Simulation summary

| compound | symmetry | theory | energy of mixing from Hf3ZrS5Se3 and Hf3ZrTe5Se3 in the Cm structure [meV/atom] |
|---|---|---|---|
| Hf3ZrTe3S2Se3 | Cm, no. 8 | PBE+D3(BJ) | 4.250 |